We ran GFN1-xTB (tight binding) on In7P5As2 (space group #160) (uniaxial strain ε = +1.2% along [0001]) and found that its E_strained − E_unstrained is 0.933 meV/atom and its longitudinal stress in uniaxial tension (+) or compression (−) is 0.943 GPa.

When β-SiBr4 (uniaxial strain ε = -1.5% along [001]) is calculated with rev-vdW-DF2, the E_strained − E_unstrained is 0.472 meV/atom and the longitudinal stress in uniaxial tension (+) or compression (−) is -0.190 GPa.

We ran PET-OMAD-S (machine-learned potential) on anatase-type SnO2 (space group I41/amd) (-4.5% biaxial strain in the (100) plane, other dimensions held) and found that its E_strained − E_unstrained is 70.37 meV/atom and its average in-plane normal stress (+ tensile, − compressive) is -20.39 GPa.

When HfWO5 (space group #31) (ε_biax = +0.5% in the (010) plane) is calculated with GGA-PBEsol, the E_strained − E_unstrained is 0.746 meV/atom and the average in-plane normal stress (+ tensile, − compressive) is 2.000 GPa.